Crystal  Space group  Functional  Result
YNi5Al  Pnma, no. 62  r2SCAN meta-GGA  states at the Fermi level 0.66 per eV per atom
Li2CaUSe4  P2/m  r2SCAN shifted to the HSE06 gap  refractive index at long wavelengths 2.31; electronic permittivity 5.34; refractive index at 589 nm 2.44; birefringence at long wavelengths 0.142; birefringence at 589 nm 0.212; onset of direct absorption at 1 per μm 2.71 eV